Computed values

r²SCAN, contact part gives Fe3O10V2 (P-1) (element: Fe) a contact hyperfine field at Fe of 28.3 T.
r²SCAN, contact part predicts that Fe2MgO4 (R3m) (element: Fe) has a contact hyperfine field at Fe of 27.7 T.
r²SCAN+rVV10, contact part predicts that AgFeCl6 (P2/m) (element: Fe) has a contact hyperfine field at Fe of 25.0 T.
r²SCAN, contact part predicts that Fe2MnN4Si (P2221) (element: Fe) has a contact hyperfine field at Fe of 16.2 T.
r²SCAN+rVV10, contact part predicts that FeHO2 (Cmc21) (element: Fe) has a contact hyperfine field at Fe of 28.3 T.